Computed values

crystal & symmetry & experiment & method & result \\
\hline
NiCuZn & C2/c & - & r2SCAN & reflectivity (450 nm) 57 %; reflectivity (550 nm) 59 %; reflectivity (633 nm) 63 %; reflectivity (650 nm) 64 % \\
AlLaNY$_2$ & P4/mmm & - & r2SCAN & ε$_2$ at 0.5 eV excluding the intraband (Drude) term 3.0; ε$_2$ at 0.75 eV excluding the intraband (Drude) term 4.8; ε$_2$ at 1 eV excluding the intraband (Drude) term 9.1; ε$_2$ at 1.25 eV excluding the intraband (Drude) term 22; ε$_2$ at 1.5 eV excluding the intraband (Drude) term 30; ε$_2$ at 2 eV excluding the intraband (Drude) term 17 \\
AgBiF$_6$Zn & P-31c & - & r2SCAN & d$_{NN}$(Zn–F) 2.04 angstrom; d$_{NN}$(Bi–F) 2.28 angstrom; d$_{NN}$(Ag–F) 2.47 angstrom \\
tin monosulfide & R3m & SnS (orthorhombic): refractive index 3.6 (single crystal, infrared, extrapolated to zero wavelength, excluding lattice and free-carrier parts, infrared reflection) & r²SCAN+rVV10 shifted to the HSE06 gap & refractive index perpendicular to the c axis at 589 nm 4.80; refractive index n in the crystallographic c direction at λ = 589 nm 4.68 \\